Calculated properties

rev-vdW-DF2 gives RhCl(CO)2 adsorbed on Rh(111) precovered with 15.9 Zn per nm² (1.01 nm² cell) (remark: it may split as it lands) a nearest-neighbour Rh_ads–Zn_surf distance of 2.54 angstrom, a nearest-neighbour Cl_ads–Zn_surf distance of 2.33 angstrom, an adsorbate Rh–C bond length of 1.90 angstrom, an adsorbate C–O bond length of 1.16 angstrom and an adsorbate Rh–Cl bond length of 2.62 angstrom.